{"compound": "Y2CrNiSi4", "space_group": "Pmmn", "method": "r2SCAN meta-GGA", "calculated density [g/cc]": 4.93, "decomposition energy (negative if stable) [meV per atom]": 15, "cohesive energy of the solid [eV atom⁻¹]": 5.11, "Fermi-level density of states [per eV per atom]": 0.28}
{"compound": "Ba3VO4(PO4)", "space_group": "R3m", "method": "r2SCAN+U", "formation energy from the elements [eV atom⁻¹]": -3.15}
{"compound": "SiS3", "space_group": "P-1", "method": "r2SCAN+rVV10", "calculated density [g/cc]": 2.04, "decomposition energy (negative if stable) [meV per atom]": 12, "cohesive energy of the solid [eV atom⁻¹]": 4.06}
{"compound": "Zn2MnWS6", "space_group": "C2", "method": "r2SCAN+rVV10", "maximum atomic magnetic moment μ_max [μB]": 4.02, "magnetization [T]": 0.00, "energy advantage of parallel spin alignment over the best alternative arrangement [meV per magnetic atom]": -24}
{"compound": "B4CN4", "space_group": "P-3m1", "method": "r2SCAN+rVV10", "calculated band gap [eV]": 0.00}
{"compound": "Na2CoAlO4", "space_group": "R-3m", "method": "HSE06 hybrid DFT", "calculated band gap [eV]": 4.38}
{"compound": "BiMnRhSe4", "space_group": "C2/m", "method": "r2SCAN+rVV10", "formation energy from the elements [eV atom⁻¹]": -0.56}
{"compound": "NbV2C2", "space_group": "R-3m", "method": "r2SCAN meta-GGA", "net magnetization [μB/atom]": 0.00}
{"compound": "KNaHgSn(10-2) slab", "space_group": "P2_1/m", "method": "r2SCAN+rVV10", "E_vac − EF [eV]": 3.17}
{"compound": "GeSiO4", "space_group": "P2/c", "method": "r2SCAN meta-GGA", "calculated minimum vertical gap between the valence and conduction bands [eV]": 4.28}
{"compound": "Sc3Cu5", "space_group": "C2/c", "system": "no spin", "method": "r2SCAN meta-GGA", "V/N [Å³/atom]": 15.5}
{"compound": "Sr2MgP2(001) slab", "space_group": "Cmc2_1", "method": "r2SCAN+rVV10", "remark": "may be polar", "surface energy [J m-2]": 0.96}
{"compound": "CuSc3O6", "space_group": "P-31m", "method": "r2SCAN meta-GGA", "net magnetization [μB/atom]": 0.00}
{"compound": "Be13Si3B6C2", "space_group": "I-43m", "method": "r2SCAN meta-GGA", "net magnetization [μB/atom]": 0.00}
{"compound": "Zr5N6", "space_group": "Cmcm", "method": "r2SCAN meta-GGA", "Fermi-level density of states [per eV per atom]": 0.244}
{"compound": "Na6Cd2O2(O2)3", "space_group": "R3m", "method": "r2SCAN meta-GGA", "net magnetization [μB/atom]": 0.00}
{"compound": "NaHgAs", "space_group": "F-43m", "method": "r2SCAN+rVV10", "formation energy from the elements [eV atom⁻¹]": -0.30}
{"compound": "Be19SiO2N10", "space_group": "P6_3/mmc", "method": "r2SCAN meta-GGA", "K0 [GPa]": 198}
{"compound": "Sr2Mn2AsP2H", "space_group": "Cmcm", "method": "HSE06 hybrid DFT", "calculated band gap [eV]": 0.98}
{"compound": "La2CuAlO6(010) slab", "space_group": "P2_1/c", "method": "r2SCAN+U", "surface energy [J m-2]": 1.44}
{"compound": "BiPtRh2O6", "space_group": "Cmmm", "method": "r2SCAN meta-GGA", "calculated density [g/cc]": 9.80, "decomposition energy (negative if stable) [meV per atom]": -22, "cohesive energy of the solid [eV atom⁻¹]": 4.57, "Fermi-level density of states [per eV per atom]": 0.36}
{"compound": "CoAl2Se4", "space_group": "P-3m1", "method": "r2SCAN+rVV10", "calculated density [g/cc]": 4.47, "cohesive energy of the solid [eV atom⁻¹]": 4.03}
{"compound": "NiScRhO5", "space_group": "Cc", "method": "r2SCAN+U", "maximum atomic magnetic moment μ_max [μB]": 1.53, "magnetization [T]": 0.00, "energy advantage of parallel spin alignment over the best alternative arrangement [meV per magnetic atom]": -48}
{"compound": "NiAuB", "space_group": "Cmcm", "method": "r2SCAN meta-GGA", "V/N [Å³/atom]": 11.1}
{"compound": "Li2PtTeSe5", "space_group": "P2_1/c", "system": "no spin", "method": "r2SCAN meta-GGA", "calculated density [g/cc]": 6.20, "cohesive energy of the solid [eV atom⁻¹]": 3.25}
{"compound": "MoPt2-type CrNi2", "method": "DFT (PBEsol)", "calculated density [g/cc]": 8.90, "decomposition energy (negative if stable) [meV per atom]": -22, "Fermi-level density of states [per eV per atom]": 1.02}
{"compound": "BiHg3SeS3Br", "space_group": "P6_3mc", "method": "r2SCAN+rVV10", "calculated density [g/cc]": 7.41, "cohesive energy of the solid [eV atom⁻¹]": 2.36}
{"compound": "NiMo3Te4", "space_group": "P-1", "method": "r2SCAN+rVV10", "calculated density [g/cc]": 7.77, "decomposition energy (negative if stable) [meV per atom]": 31, "cohesive energy of the solid [eV atom⁻¹]": 4.35, "Fermi-level density of states [per eV per atom]": 0.35}
{"compound": "NiAu2ZrO4", "space_group": "C2/m", "method": "r2SCAN+U", "calculated density [g/cc]": 9.36, "decomposition energy (negative if stable) [meV per atom]": 111}
{"compound": "β-Nb2C(20-21) slab", "method": "r2SCAN meta-GGA", "surface energy [J m-2]": 2.96}
{"compound": "MnCo3H", "space_group": "I4mm", "method": "r2SCAN meta-GGA", "net magnetization [μB/atom]": 1.70}
{"compound": "PdSi2P3(010) slab", "space_group": "Imm2", "method": "r2SCAN meta-GGA", "surface energy [J m-2]": 0.84}